Compound	Space group	Case	Functional	Remark	Result	measured
2H-S₂Sn	P-3m1	neutral Sn on the S site (Sn(S)), under +1% of biaxial strain in the (0001) plane, 27-atom cell	PBE+D3(BJ)	-	theoretical energy separation between the highest filled and lowest empty states 0.000 eV; theoretical largest eigenvalue gap in the neighborhood of the Fermi level 0.202 eV	undoped S2Sn (P-3m1): band gap = 2.17 eV
Li2RhPtGa4	R-3m	under +2% of biaxial strain in the (0001) plane ({111} on the underlying cubic axes)	rev-vdW-DF2	-	average DOS within approximately ±0.4 eV of the Fermi level 0.328 states/eV per atom	-
C₃GeSi₈	Cm	neutral Ge on the C site (Ge(C)) (site 1 of 3), 36-atom cell, from the pure elements	SCAN	doubtful: it includes the strain energy of another functional's geometry	energy of formation -0.1 eV	-
HfSi2N4	Pm	Ga substituting for Si (site 4 of 4), 25% Ga	LDA	-	theoretical energy separation between the highest filled and lowest empty states 0.000 eV	-